Sr2MgZn (P4/mmm), +1.12% shear strain between [100] and [001] by PBEsol => near-Fermi-level density of states (DOS, window half-width ≈ 0.2 eV) 0.751 states/eV per atom, mean Fermi velocity ⟨v$_F$⟩ 4.287 10⁵ m/s, E(ε) − E(0) 0.304 meV atom⁻¹, shear stress component 0.268 GPa
Nb2V2CN3 (P2/m) by revTPSS => near-Fermi-level density of states (DOS, window half-width ≈ 0.2 eV) 0.442 states/eV per atom
BaCa (Fd-3m), on the lattice of BaSr by r2SCAN-L => near-Fermi-level density of states (DOS, window half-width ≈ 0.2 eV) 1.464 states/eV per atom
In$_2$BiSe (R$\bar{3}$m), in the In$_2$BiTe lattice by HSE06 => near-Fermi-level density of states (DOS, window half-width ≈ 0.2 eV) 0.368 states/eV per atom, mean Fermi velocity ⟨v$_F$⟩ 9.593 10⁵ m/s
BaZnSi (P6$_3$/mmc) by TM => near-Fermi-level density of states (DOS, window half-width ≈ 0.2 eV) 0.322 states/eV per atom
Ti2MoCu (Fm-3m) by r2SCAN => near-Fermi-level density of states (DOS, window half-width ≈ 0.2 eV) 0.764 states/eV per atom, mean Fermi velocity ⟨v$_F$⟩ 3.743 10⁵ m/s, free-carrier plasma energy averaged over all directions 4.611 eV, ρ × λ (directional average) 9.310 10⁻¹⁶ Ω m²
Sc$_3$CuO (Pm$\bar{3}$m) by r2SCAN => near-Fermi-level density of states (DOS, window half-width ≈ 0.2 eV) 0.968 states/eV per atom, free-carrier plasma energy averaged over all directions 1.901 eV, ρ × λ (directional average) 27.77 10⁻¹⁶ Ω m²
ZrV$_2$C$_2$ (R$\bar{3}$m) by AM05 => near-Fermi-level density of states (DOS, window half-width ≈ 0.2 eV) 0.425 states/eV per atom
EuNiGe$_3$ (I4mm) by N12 => near-Fermi-level density of states (DOS, window half-width ≈ 0.2 eV) 0.483 states/eV per atom, spin polarisation in the vicinity of the Fermi level 34.16 %, max. atomic spin moment m$_s$ 6.556 Bohr magnetons
Ta$_2$Zr$_2$CN (P3m1) by WC => near-Fermi-level density of states (DOS, window half-width ≈ 0.2 eV) 0.612 states/eV per atom
Mg3Au2In (P4/mmm) by r2SCAN => near-Fermi-level density of states (DOS, window half-width ≈ 0.2 eV) 0.311 states/eV per atom, free-carrier plasma energy averaged over all directions 8.224 eV, in-plane Drude plasma frequency 8.473 eV, Drude plasma energy ħω_p along the c axis 7.703 eV, ρ × λ (directional average) 9.706 10⁻¹⁶ Ω m², resistivity–mean free path product in the basal plane 9.249 10⁻¹⁶ Ω m²
Ga$_3$Al$_2$N$_4$Sb (R3m) by HSE06 (remark: doubtful) => near-Fermi-level density of states (DOS, window half-width ≈ 0.2 eV) 0.089 states/eV per atom
VO (R$\bar{3}$m) by rev-vdW-DF2 => near-Fermi-level density of states (DOS, window half-width ≈ 0.2 eV) 0.707 states/eV per atom, mean Fermi velocity ⟨v$_F$⟩ 4.555 10⁵ m/s
TiRuC (Pmn2$_1$) by r2SCAN+SOC => near-Fermi-level density of states (DOS, window half-width ≈ 0.2 eV) 0.433 states/eV per atom
Y$_2$SnN (R$\bar{3}$m) by r2SCAN+D3(BJ) => near-Fermi-level density of states (DOS, window half-width ≈ 0.2 eV) 0.261 states/eV per atom, mean Fermi velocity ⟨v$_F$⟩ 6.131 10⁵ m/s
In$_2$Al$_2$NSb$_3$ (P3m1) by HSE06 => near-Fermi-level density of states (DOS, window half-width ≈ 0.2 eV) 0.099 states/eV per atom, G$_H$ 19.99 GPa, Young's modulus (Voigt–Reuss–Hill average) 53.77 GPa, C$_{11}$ 77.43 GPa, C$_{12}$ 52.39 GPa, C$_{13}$ 36.04 GPa
Ta$_2$C (R$\bar{3}$m) by HSE06 => near-Fermi-level density of states (DOS, window half-width ≈ 0.2 eV) 0.437 states/eV per atom, mean Fermi velocity ⟨v$_F$⟩ 4.536 10⁵ m/s
Bi$_2$O$_2$Te (I4/mmm), +2% strain applied along the [001] axis by AM05+SOC => near-Fermi-level density of states (DOS, window half-width ≈ 0.2 eV) 0.102 states/eV per atom
In2HgTe2 (P21/m) by SG4 => near-Fermi-level density of states (DOS, window half-width ≈ 0.2 eV) 0.374 states/eV per atom
Sc$_4$TiC$_4$ (I4/m) by r2SCAN => near-Fermi-level density of states (DOS, window half-width ≈ 0.2 eV) 0.614 states/eV per atom
Hf2Mn (I4/mmm) by HSE03+SOC => near-Fermi-level density of states (DOS, window half-width ≈ 0.2 eV) 0.983 states/eV per atom, mean Fermi velocity ⟨v$_F$⟩ 2.827 10⁵ m/s
MnRu$_3$Ga$_2$ (P$\bar{3}$m1), in the MnNi$_3$Ga$_2$ lattice by OFR2 => near-Fermi-level density of states (DOS, window half-width ≈ 0.2 eV) 0.508 states/eV per atom, spin polarisation in the vicinity of the Fermi level 10.93 %, max. atomic spin moment m$_s$ 2.367 Bohr magnetons
Mg$_3$PtZn$_2$ (P4/mmm), in the Mg$_3$PtAu$_2$ lattice by HSE06 => near-Fermi-level density of states (DOS, window half-width ≈ 0.2 eV) 0.229 states/eV per atom
SnReS4 (Cm) by optB88-vdW => near-Fermi-level density of states (DOS, window half-width ≈ 0.2 eV) 0.220 states/eV per atom
SrCrF6 (R-3) by vdW-DF-cx => near-Fermi-level density of states (DOS, window half-width ≈ 0.2 eV) 0.957 states/eV per atom, spin polarisation in the vicinity of the Fermi level 100 %, max. atomic spin moment m$_s$ 1.807 Bohr magnetons
PtV$_2$Si$_2$ (P4/mbm), in the PtNi$_2$Si$_2$ lattice by OFR2 => near-Fermi-level density of states (DOS, window half-width ≈ 0.2 eV) 0.717 states/eV per atom
IrPd (P$\bar{6}$m2) by HSE12 => near-Fermi-level density of states (DOS, window half-width ≈ 0.2 eV) 1.163 states/eV per atom, mean Fermi velocity ⟨v$_F$⟩ 3.998 10⁵ m/s, G$_H$ 49.22 GPa, Young's modulus (Voigt–Reuss–Hill average) 139.6 GPa, C$_{11}$ 433.7 GPa, C$_{12}$ 261.9 GPa
CaNiSiGe$_2$ (I4mm) by r2SCAN => near-Fermi-level density of states (DOS, window half-width ≈ 0.2 eV) 0.304 states/eV per atom, free-carrier plasma energy averaged over all directions 5.104 eV, in-plane Drude plasma frequency 5.384 eV, Drude plasma energy ħω_p along the c axis 4.492 eV, ρ × λ (directional average) 14.62 10⁻¹⁶ Ω m², resistivity–mean free path product in the basal plane 13.48 10⁻¹⁶ Ω m²
Ta$_5$Cr (C2/m), under uniaxial strain of +2% in the [001] direction, other dimensions fixed by TM => near-Fermi-level density of states (DOS, window half-width ≈ 0.2 eV) 1.210 states/eV per atom
ZrCo$_3$B (Pm$\bar{3}$m) by LDA => near-Fermi-level density of states (DOS, window half-width ≈ 0.2 eV) 0.173 states/eV per atom, G$_H$ 110.8 GPa, Young's modulus (Voigt–Reuss–Hill average) 289.2 GPa, C$_{11}$ 477.5 GPa, C$_{12}$ 131.7 GPa, C$_{44}$ 81.64 GPa
Ag$_2$Al (P2$_1$/m) by HSE06 => near-Fermi-level density of states (DOS, window half-width ≈ 0.2 eV) 0.200 states/eV per atom
Pt$_2$Si$_3$ (P6$_3$/mmc) by rev-vdW-DF2 => near-Fermi-level density of states (DOS, window half-width ≈ 0.2 eV) 0.312 states/eV per atom